Calculated properties

- K-terminated KMgF3(001)/Ir(111) interface: r²SCAN+rVV10 interfacial separation 3.11 Å
- tetragonal IrNiLaGe2 (No. 129), 193Ir Mössbauer spectrum: DFT-r2SCAN Mössbauer quadrupole splitting of iridium 0.96 mm/s, V_zz at the Ir nucleus 6.21 ×10²¹ V/m², asymmetry parameter of the electric field gradient at Ir 0.00